With r2SCAN+rVV10, we obtain for RbTl2ZnCl5 (I4/mcm) a volume of 28 Å³/atom.
With r2SCAN+rVV10, we obtain for IrBa (#194) a states at the Fermi level of 0.66 per eV per atom.
Calculations on ThLi<sub>8</sub>Se<sub>6</sub> (#148) with r2SCAN yield an energy above hull of 3 meV/atom, a cohesive energy of 3.80 eV/atom, a density of 4.11 g/cm³ and a formation energy with spin-orbit coupling of -1.546 eV/atom.
With r2SCAN, we obtain for K3La(BO3)2 (Pnnm) an electron density of states mass of 0.58 m_e, an effective density of conduction states at 300 K of 1.1e+19 per cm³, a distance to the next conduction band of 1.00 eV, a hole mass of 2.4 m_e, a hole density of states mass of 2.9 m_e and an effective density of valence states at 300 K of 1.2e+20 per cm³.
With r2SCAN+rVV10, we obtain for C<sub>2</sub>H<sub>6</sub>SeSCl<sub>2</sub> (#4) an electrons per atom (filled shells, Cl 3p) of 5.4 and a band centre from the valence band top (filled shells, Cl 3p) of -1.87 eV.
Calculations on Ga<sub>2</sub>BaO<sub>3</sub>S (#44) with r2SCAN yield an elastic constant (C44) of 35.5 GPa, an elastic constant (C55) of 39.3 GPa and an elastic constant (C66) of 25.6 GPa.
With HSE06, we obtain for CoNi<sub>2</sub>Li<sub>3</sub>O<sub>6</sub> (#12) a computed band gap of 1.9 eV.
With r2SCAN, we obtain for Pb<sub>3</sub>Sr<sub>5</sub> (#140) a states at the Fermi level per eV per atom of its element (Sr 4d) of 0.16, a states at the Fermi level per eV per atom of its element (Pb 6s) of 0.002 and a states at the Fermi level per eV per atom of its element (Pb 6p) of 0.33.